| formula | space group | system | method | remark | result |
|---|---|---|---|---|---|
| tetragonal ScPdAuCu | I-4m2 | - | DFT-r2SCAN | - | density of states N(E) averaged over approximately EF ± 0.4 eV 0.368 states/eV per atom |
| WAs2 | C2/m | Nb substituting for W, 1 in 12 | DFT-HSE06 | - | density of states N(E) averaged over approximately EF ± 0.4 eV 0.287 states/eV per atom |
| Ti3AgAl4 | P2/m | W substituting for Ti (next to 8 Al and 4 Ti), 8.33% W | DFT-HSE06 | - | density of states N(E) averaged over approximately EF ± 0.4 eV 0.456 states/eV per atom |
| orthorhombic Cd2Hg2SeTe3 | Amm2 | neutral antisite Se on the Hg sublattice, 32-atom cell | DFT-r2SCAN | - | average outward breathing displacement of the defect's nearest neighbours 0.070 Å; maximum atomic displacement in the host lattice 0.369 Å |
| cubic La4As3N | Pm-3m | - | DFT-PBEsol | - | ΔEf -1.3 eV per atom |
| trigonal ScAgTe2 (11-20) surface | P-3m1 | 10.4 Å film | HISS+SOC | - | theoretical band gap 1.6 eV |
| InAl3P2Sb2 | Cmm2 | neutral Al-on-In antisite, 32-atom cell | DFT-HSE06 | - | average outward breathing displacement of the defect's nearest neighbours -0.132 Å; maximum atomic displacement in the host lattice 0.134 Å |
| monoclinic MoAl4 | Cm | Cd dopant on a Mo site (10-fold site), 1 in 6 | HISS | - | density of states N(E) averaged over approximately EF ± 0.4 eV 0.201 states/eV per atom |
| cubic LiSr4Fe3O12 | Im-3m | neutral Sr vacancy, 40-atom cell | DFT-HSE06 | - | density of states N(E) averaged over approximately EF ± 0.4 eV 0.232 states/eV per atom; net spin magnetization integrated over the cell 24.49 μB; largest atomic spin magnetic moment 2.889 μB |
| monoclinic BaAu3Ge | C2/m | Ag dopant on an Au site (4-fold site), 1 in 18 | MS-B86bl | doubtful: it includes the strain energy of another functional's geometry | substitution energy E_sub 0.3 eV |
| rhombohedral MgFe6Ge4 (0001) surface | R-3m | 19.5 Å film | DFT-r2SCAN | - | γ_surf 1.5 J m⁻² |
| Ta3Nb5Co8 | Cm | - | r2SCAN+rVV10 | doubtful: it includes the strain energy of another functional's geometry | enthalpy of mixing ΔH_mix from the Cmcm end members TaCo and NbCo 0.714 meV per atom |
| BaPdZnSb2 | Cmme | Bi substituting for Sb (4-fold site), 1 in 12 | DFT-PBEsol | - | density of states N(E) averaged over approximately EF ± 0.4 eV 0.296 states/eV per atom |
| hexagonal Ta2Nb2VN5 | P-6m2 | neutral interstitial N, 40-atom cell, from the pure elements | DFT-HSE06 | doubtful: it includes the strain energy of another functional's geometry | defect formation energy 4.2 eV |
| hexagonal TaFeGe (11-20) surface | P6_3mc | 6.1 Å film | PBEsol+DMFT | - | largest paramagnetic-state d-shell local moment at long times 2.008 μB; maximum instantaneous local moment of a d shell 2.441 μB |
| Pd4Au | Immm | - | DFT-HSE06 | - | density of states N(E) averaged over approximately EF ± 0.2 eV 1.117 states/eV per atom |
| monoclinic CdPbSn2Be2Se6 | Pm | - | DFT-PBEsol | - | mass per unit volume 5.708 g/cm³; mean distance to the closest neighbouring atom 2.523 Å; a-axis lattice constant 8.475 Å; lattice parameter b 3.913 Å; c-axis length 9.292 Å; conventional-cell β 97.97 degrees |
| Sr2Sb2Te | - | (101) film, about 12 Å thick (on the ordered crystal's own axes), with Bi for the outermost Sb | DFT-PBEsol | - | mean distance to the closest neighbouring atom 3.151 Å; thickness d from the bottommost to the topmost atom 10.93 Å; distance from a substituent to the closest unsubstituted atom of the slab 2.994 Å |
| trigonal V3Mo5N8 | P-3m1 | Cl dopant on a N site (next to 3 Mo and 3 V), 1 in 16 | DFT-PBEsol | - | substitution energy E_sub 3.1 eV |
| rhombohedral In6GaAs2Sb5 | R3m | - | DFT-PBEsol | - | bulk modulus B 46 GPa |
| monoclinic CuIn2Sb2 (001) surface | P2_1/c | 8.4 Å film | r2SCAN+D4+SOC | - | work function Φ 4.2 eV |
| rhombohedral GaGeSe | R-3m | neutral antisite Ga on the Ge sublattice, 24-atom cell | HSE06+D3(BJ) | - | theoretical largest gap near EF 0.553 eV; theoretical HOMO-LUMO gap 0.000 eV |
| rhombohedral Cs3RhF6 | R-3 | neutral interstitial Rh, 30-atom cell | DD-r2SCANH | - | theoretical largest gap near EF 3.500 eV; theoretical HOMO-LUMO gap 3.500 eV; net spin magnetization integrated over the cell 1 μB; largest atomic spin magnetic moment 1.011 μB |
| hexagonal Sc6MnAs2 (10-10) surface | P-62m | 12.5 Å film | DFT-HSE06 | - | work function Φ 2.8 eV |
| orthorhombic In2AlN2As (100) surface | Imm2 | 9.2 Å film | DFT-r2SCAN | - | mean distance to the closest neighbouring atom 2.041 Å; distance between the top and bottom atomic planes of the slab 8.453 Å; shortest nearest-neighbor distance 1.784 Å |
| BaInAgSSe2 | Cmcm | - | rSCAN | - | conduction-band effective mass 0.14 m₀ |
| AgCu6 | Immm | (100) surface, 6.6 Å film | LDA (VWN) | doubtful | density of states N(E) averaged over approximately EF ± 0.2 eV 0.286 states/eV per atom |
| LiAgSO4 | I-4 | - | DFT-PBEsol | doubtful | hole eff. mass (directional harmonic avg.) 8.237 m₀ |
| CaY2Te3 | Immm | (010) surface, 12.2 Å film | mBEEF | - | work function Φ 2.9 eV |
| Fe5CoNi4 | P4/m | - | SevenNet-l3i5 (machine-learned potential) | doubtful: it relaxed to a cell whose proportions differ from the given one's by over 8% | modulus of rigidity (Hill average) 64.27 GPa; isotropic Young's modulus in the Voigt–Reuss–Hill (VRH) scheme 175.5 GPa; stiffness matrix element C11 274.4 GPa; stiffness matrix element C12 168.1 GPa; stiffness matrix element C13 194.9 GPa; stiffness matrix element C33 300.9 GPa |
| monoclinic MgHgZnTe3 | Cm | Cd dopant on a Hg site, 1 in 6 | DFT-r2SCAN | - | a-axis lattice constant 14.95 Å; lattice parameter b 4.502 Å; c-axis length 6.400 Å; mean distance between the dopant and its 4 nearest neighbours 2.832 Å; volume change per atom -0.011 % |
| Cu3SbS4 | Pmn21 | Bi substituting for Cu (site 1 of 2), 1 in 12 | DFT-PBEsol | - | density of states N(E) averaged over approximately EF ± 0.4 eV 0.342 states/eV per atom |